First-principles data

[r²SCAN] amorphous gallium-zinc oxide (1:5 Ga:Zn), O atom (bonded to 4 Zn; 3.00 Å from the defect) at an O vacancy holding two H (charge 0; as two H on metals; the missing O was bonded to 4 Zn; nearest metals Zn at 1.6 Å, Zn at 2.1 Å, Zn at 2.1 Å, Zn at 2.7 Å and Zn at 3.5 Å) (remark: not checked against measurements; a learned potential made the glass; includes a lasting rearrangement of the glass; with the core hole its sign may differ): ΔEB(O 1s, initial state) with respect to the pristine-film O average = -0.04 eV, initial-state O 1s core-level shift (CLS) from the same atom's binding energy in the pristine structure = -0.09 eV
[LAK ΔSCF on r²SCAN geometries] amorphous In-Ga-Zn oxide (In:Ga:Zn = 3:2:1), O atom (of a hydroxyl; neighbours Ga at 2.07 Å (which has 4 O), In at 2.20 Å (6 O), In at 2.26 Å (7 O); H at 0.979 Å; 0.98 Å from the defect) at interstitial H (charge -1; as a hydroxyl; nearest metals Ga at 2.6 Å, Ga at 2.6 Å, In at 2.6 Å, Ga at 2.6 Å and In at 2.7 Å) (remark: a learned potential made the glass; it may ionize in a larger cell; metals trap two of the electrons, and in HSE06 such forms are almost never as stable as charge +1; without the cell's charged background, about 0.2 eV higher per unit of positive charge): ΔEB(O 1s) with respect to the pristine-film O average = 1.21 eV
[r²SCAN] amorphous indium-zinc oxide (2:1 In:Zn), metal with a share of the trapped electrons at interstitial H (charge -1; with two electrons trapped on metals) (remark: such values missed their lab check; a learned potential made the glass; most sites may ionize in a larger cell; some sites aren't minima in HSE06; some sites include a lasting rearrangement of the glass; most sites are probably less stable than at charge +1): absolute ⁶⁷Zn C_Q (mean of 6 sites where that metal is Zn) = 21.4 MHz, smallest absolute ⁶⁷Zn quadrupole coupling constant C_Q among 6 sites occupied by Zn = 13.8 MHz, ⁶⁷Zn C_Q magnitude (max of 6 Zn sites) = 30.4 MHz, 1σ spread in the magnitude of C_Q(⁶⁷Zn) across 6 Zn sites = 6.8 MHz
[GGA-PBEsol] SiO₂(101) (α-cristobalite, 4.9 single silanols/nm²), band of the O-H stretch of OH bonded to Hf (the 3rd highest in wavenumber of 3 such; one mode per cell) at the reacting site before the step Hf-O-H* + Ti(OMe)4 → Hf-O-Ti(OMe)3* + MeOH (earlier: HfCl4 binds at O-H and loses Cl as HCl, then H2O replaces the grafted group's Cl with OH, releasing HCl (three times)), 1.6 nm² surface cell (remark: such values missed their lab check in r2SCAN+rVV10): ω_harm = 3709 cm^-1
[GGA-PBEsol] Fe (Im3̄m), cleavage through a sheet of Al on Fe sites in the (100) plane, Γ_Al = 3.22 nm⁻² (1 per 4 primitive 2D cells), cell charge q = 0, cleaved between atomic planes spaced by 1.39 Å: unrelaxed cleavage energy at full separation = 5.752 J/m2
[HSE] 4H-SiC, P_{Si}–B_{C} center, 4H polytype, charge +1, spin 1/2, on the quasi-cubic site of C and the quasi-cubic site of Si, about C1 symmetry, nucleus: Si with 3 C at 1.88 to 1.90 Å and 1 B at 1.95 Å, 1.95 Å from the atom with the most spin (remark: the isotropic part lacks core polarization): ²⁹Si isotropic hf coupling (Axx + Ayy + Azz)/3 = 19.4 MHz, anisotropic part b of the silicon-29 hyperfine interaction (where A∥ = a + 2b) = 0.38 MHz
[HSE] cuprite Cu₂O, Caᵢ defect, at the global minimum of its migration energy profile (remark: a rival form or path lies close; not checked against measurements): algebraically smallest eigenvalue of Pij, the elastic dipole tensor, in the +2 charge state with EF at the valence-band edge (positive if the crystal expands) = 8.4 eV, middle of the three eigenvalues of the elastic dipole P, charge state q = +2, Fermi level pinned at the VBM, P > 0 for expansion = 8.5 eV, P1 in the +2 charge state for EF = Ev (elastic dipole principal values ordered P1 ≥ P2 ≥ P3, positive for dilatation of the crystal) = 10.2 eV
[r²SCAN-D4/SMD//B3LYP-D4] the aqueous cleavage of the Ge-Ge bond of GeH-Ge at a corner of a ten-atom cage cut from germanium and capped with H, as on a (111) face (a cluster model of germanium) by HF2⁻, 3 further explicit waters, etchant at 1 mol/L, direct path with no adduct (remark: this method missed its lab check): ΔG of the reactant complex vs. separated reactants (25 °C) = 23.4 kJ mol⁻¹, free energy at 25 °C of the bond-cleaved intermediate with a new group on the centre, relative to the isolated reactants = 137.8 kJ mol⁻¹, relative free energy of the second transition structure (H transfer) at 25 °C, with the sum of the isolated reactants set to zero = 136.5 kJ mol⁻¹, ΔG(separated reactants → product complex) at 25 °C = 58.5 kJ mol⁻¹